Computed values

Q: What does DFT-r2SCAN give for a neutral S monovacancy (V_S) in LaCuOS (lanthanum copper oxysulfide) [#129] (S-rich limit)?
A: The unrelaxed formation energy is 3.62 eV and the change of net moment is 0.0 μB.

Task: estimate the r2SCAN+rVV10 result for a neutral lattice vacancy (V_Sb) in rhombohedral elemental antimony (Sb-rich limit).
Answer: unrelaxed formation energy 1.66 eV